Task: estimate the HSE06 result for N2PbZr (space group R-3m) (remark: without LO-TO splitting).
Answer: top zone-centre optical mode 569 cm-1

Q: What does PET-OMat-S (machine-learned potential) give for Mn2U (space group Cmcm) (remark: doubtful: it relaxed to a cell whose proportions differ from the given one's by over 8%; without LO-TO splitting)?
A: The top zone-centre optical mode is 354 cm-1.

Q: What does PBEsol give for Ag6InNi2 (space group Immm) (remark: without LO-TO splitting)?
A: The top zone-centre optical mode is 186 cm-1.

Q: What does HSE06 give for CuAuBiSn2 (space group P3m1) (remark: without LO-TO splitting)?
A: The top zone-centre optical mode is 173 cm-1.

Q: What does PBEsol give for IrV11 (space group Immm) (remark: without LO-TO splitting)?
A: The top zone-centre optical mode is 303 cm-1.

Q: What does PET-MAD-S 1.6 (machine-learned potential) give for Ga3Rh4Zr (space group R-3m) (remark: without LO-TO splitting)?
A: The top zone-centre optical mode is 240 cm-1.

Q: What does PET-OMat-S (machine-learned potential) give for AlCoNbRu (space group F-43m) (remark: without LO-TO splitting)?
A: The top zone-centre optical mode is 297 cm-1.

Q: What does HSE06 give for Mg2GaN (space group R-3m) (remark: without LO-TO splitting)?
A: The top zone-centre optical mode is 533 cm-1.

Q: What does PBEsol give for MgZn5S6 (space group C222) (remark: without LO-TO splitting)?
A: The top zone-centre optical mode is 378 cm-1.

Q: What does SevenNet-l3i5 (machine-learned potential) give for Ag2F14Ti2Zn (space group C2/m) (remark: without LO-TO splitting)?
A: The top zone-centre optical mode is 608 cm-1.

Task: estimate the MACE-MPA-0+D3(BJ) (machine-learned potential) result for BiO6Pb2Ta (space group C2/m) (remark: without LO-TO splitting).
Answer: top zone-centre optical mode 715 cm-1

Task: estimate the PET-OMat-S (machine-learned potential) result for MnCo2Ni9 (space group P4/mmm) (remark: without LO-TO splitting).
Answer: top zone-centre optical mode 281 cm-1

Q: What does PBEsol give for Cl6In2LaTl (space group R3) (remark: without LO-TO splitting)?
A: The top zone-centre optical mode is 244 cm-1.

Q: What does PET-OMat-S (machine-learned potential) give for LuCo (space group Pm-3m) (remark: without LO-TO splitting)?
A: The top zone-centre optical mode is 159 cm-1.

Task: estimate the PET-MAD-S 1.6+D3(BJ) (machine-learned potential) result for MgSe2Zn (space group P-6m2) (+2% uniaxial strain along [0001]) (remark: without LO-TO splitting).
Answer: top zone-centre optical mode 329 cm-1

Q: What does WC give for SiSn (space group P6_3mc) (+3% biaxial strain in the (0001) plane) (remark: without LO-TO splitting)?
A: The top zone-centre optical mode is 330 cm-1.